Simulation summary

At the r²SCAN level, ScNi2B in P6222 shows a 400–700 nm absorption cross section per volume of a sphere in water in the small-particle limit of 13 μm²/μm³ and a 700–1350 nm absorption cross section per volume of a sphere in water in the small-particle limit of 4.3 μm²/μm³.
At the r²SCAN level, Zr2CP in R-3m shows a 400–700 nm absorption cross section per volume of a sphere in water in the small-particle limit of 12 μm²/μm³ and a 700–1350 nm absorption cross section per volume of a sphere in water in the small-particle limit of 9.0 μm²/μm³.
According to r²SCAN, thorium in Im-3m has a 400–700 nm absorption cross section per volume of a sphere in water in the small-particle limit of 8.0 μm²/μm³ and a 700–1350 nm absorption cross section per volume of a sphere in water in the small-particle limit of 1.7 μm²/μm³.
According to r²SCAN, Ba2Pt6SnAs in C2/m has a 400–700 nm absorption cross section per volume of a sphere in water in the small-particle limit of 18 μm²/μm³ and a 700–1350 nm absorption cross section per volume of a sphere in water in the small-particle limit of 5.6 μm²/μm³.
According to r²SCAN, Ca3Pt7Al2 in R-3m has a 400–700 nm absorption cross section per volume of a sphere in water in the small-particle limit of 18 μm²/μm³ and a 700–1350 nm absorption cross section per volume of a sphere in water in the small-particle limit of 4.6 μm²/μm³.
At the r²SCAN level, Hf2TiGa in P4/mmm shows a 400–700 nm absorption cross section per volume of a sphere in water in the small-particle limit of 15 μm²/μm³ and a 700–1350 nm absorption cross section per volume of a sphere in water in the small-particle limit of 4.1 μm²/μm³.
At the r²SCAN level, Ru5AuGa6 in Immm shows a 400–700 nm absorption cross section per volume of a sphere in water in the small-particle limit of 14 μm²/μm³ and a 700–1350 nm absorption cross section per volume of a sphere in water in the small-particle limit of 8.6 μm²/μm³.
At the r²SCAN level, La2Pt3Ge4Si in P-4m2 shows a 400–700 nm absorption cross section per volume of a sphere in water in the small-particle limit of 15 μm²/μm³ and a 700–1350 nm absorption cross section per volume of a sphere in water in the small-particle limit of 4.9 μm²/μm³.
At the r²SCAN level, Yb2Ru2O7 in Fd-3m shows a 400–700 nm absorption cross section per volume of a sphere in water in the small-particle limit of 8.1 μm²/μm³ and a 700–1350 nm absorption cross section per volume of a sphere in water in the small-particle limit of 3.8 μm²/μm³.
At the r²SCAN level, Ca2ScPt4Si3 in P-4m2 shows a 400–700 nm absorption cross section per volume of a sphere in water in the small-particle limit of 21 μm²/μm³ and a 700–1350 nm absorption cross section per volume of a sphere in water in the small-particle limit of 8.1 μm²/μm³.
According to r²SCAN, BaAu4As3 in P4/mmm has a 400–700 nm absorption cross section per volume of a sphere in water in the small-particle limit of 17 μm²/μm³ and a 700–1350 nm absorption cross section per volume of a sphere in water in the small-particle limit of 6.3 μm²/μm³.
At the r2SCAN+rVV10 level, Ba4AuGa in P4/mmm shows a 400–700 nm absorption cross section per volume of a sphere in water in the small-particle limit of 38 μm²/μm³ and a 700–1350 nm absorption cross section per volume of a sphere in water in the small-particle limit of 8.3 μm²/μm³.
At the r²SCAN level, RuB4 in Pmmn shows a 400–700 nm absorption cross section per volume of a sphere in water in the small-particle limit of 7.1 μm²/μm³ and a 700–1350 nm absorption cross section per volume of a sphere in water in the small-particle limit of 2.9 μm²/μm³.
According to r²SCAN, PdPt3 in I4/mmm has a 400–700 nm absorption cross section per volume of a sphere in water in the small-particle limit of 11 μm²/μm³ and a 700–1350 nm absorption cross section per volume of a sphere in water in the small-particle limit of 2.1 μm²/μm³.
At the r²SCAN level, Sr2IrIn3 in P63/mmc shows a 400–700 nm absorption cross section per volume of a sphere in water in the small-particle limit of 17 μm²/μm³ and a 700–1350 nm absorption cross section per volume of a sphere in water in the small-particle limit of 5.9 μm²/μm³.
According to r²SCAN, CaSi2 in P63mc has a 400–700 nm absorption cross section per volume of a sphere in water in the small-particle limit of 6.0 μm²/μm³ and a 700–1350 nm absorption cross section per volume of a sphere in water in the small-particle limit of 1.6 μm²/μm³.